First-principles data

[PBEsol+D3(BJ)] Bi2Sb4SeTe8 (space group C2/m), nanosheet, 1 ML (remark: doubtful: it includes the strain energy of another functional's geometry): heat of formation = -0.02 eV/atom
[vdW-DF-cx] BaFeSi3, slab model of the (100) surface, thickness t ≈ 8 Å (ordered-cell indices), Co substitution at the outermost Fe sites: density of states N(E) averaged over approximately EF ± 0.2 eV = 0.667 states/eV per atom
[HSE06] Ca5Au4Ge (space group P4/mmm), (110) surface plane, 5.0 Å slab: theoretical energy gap = 0.00 eV
[HSE06] Mg4Sc3Ag (space group P4/mmm): density of states N(E) averaged over approximately EF ± 0.2 eV = 0.651 states/eV per atom
[LDA] CaCu2O3 (space group Pmmn), Sb substituting for Cu, 1 in 16: density of states N(E) averaged over approximately EF ± 0.4 eV = 0.320 states/eV per atom
[r2SCAN] Al2Si2O7 (space group P2_1/c): theoretical energy gap = 5.97 eV
[PET-MAD-S 1.6 (machine-learned potential)] Nb5V (space group C2/m) (remark: without LO-TO splitting): highest Γ-point phonon frequency = 190 cm^-1
[PET-OMAD-S (machine-learned potential)] Sc2AuGa3 (space group P3m1), neutral Sc_i, 36-atom simulation cell, with respect to the elemental phases: defect formation enthalpy ΔHf = 1.93 eV
[rVV10] Ba2AgAuSb2 (space group P-6m2), Ge_Sb (next to 3 Ag), substitution level 1/8 (remark: doubtful: it includes the strain energy of another functional's geometry): energy of substitution = 1.14 eV
[mTASK] Ta4GaGeC2 (space group P-6m2): density of states N(E) averaged over approximately EF ± 0.4 eV = 0.332 states/eV per atom
[r2SCAN] Ti2V3Si4 (space group P2_1/c), (010) surface plane, 9.6 Å slab: surface formation energy = 2.65 J m⁻²
[PBEsol] Hg2Zn4STe5 (space group P1), Cu_Zn (site 4 of 4), substitution level 1/12: energy of substitution = 1.08 eV
[HISS] RbSnCl3 (space group Amm2), (010) surface plane, 7.6 Å slab (remark: doubtful: the cells may differ in a second way, such as a distortion that only some of them made, so their differences needn't come from the stated change): E_vac − E_VBM = 6.40 eV
[optB88-vdW] BaZrSiO5 (space group C2/c), neutral Ba_Zr, 32-atom supercell: net spin magnetic moment per cell = 1.999 μ_B, maximum local spin moment = 0.420 μ_B
[Hartree-Fock] Al2Si2S5O (space group Cm): speed of sound (shear waves, polycrystal) = 4.593 km s⁻¹, ΘD (elastic) = 577.5 K
[r2SCAN] Co5Ga4Ge (space group P4/mmm), (101) surface plane, 11.1 Å slab (remark: doubtful): surface formation energy = 1.84 J m⁻²